Simulation summary

m-HfO2, defect pair of an oxygen vacancy and a calcium-on-hafnium substitution (VO–CaHf), charge +1, spin 1/2, on the O site with 3 Hf at a mean 2.08 Å, about C1 symmetry, nucleus: O with 3 Hf at 2.02 to 2.15 Å, 2.93 Å from the atom with the most spin by r²SCAN on HSE06 geometries (remark: this charge is never the stable one; in a test radical the isotropic part was over 25% off the all-electron value) -> ¹⁷O isotropic hyperfine coupling constant -5.03 MHz, anisotropic ¹⁷O hyperfine coupling constant b (A∥ = a + 2b) -5.52 MHz